Simulation summary

formula, case, functional, remark, "back-bond strength as mean ICOHP before modification, Ge–Ge bonds that stay intact at surface Ge bonding to 1 added Cl [eV]", "⟨ICOHP⟩ of intact Ge–Ge backbonds, after modification, surface Ge with 1 added Cl [eV]"
"initially bare Ge(100), with buckled dimers (p(2×2)), after adsorbing 6.3 HCl per nm²", 1.28 nm² cell, r²SCAN+rVV10, "a rebuilt layer, which a real surface needn't reach; from a provisional projection", -4.92, -5.11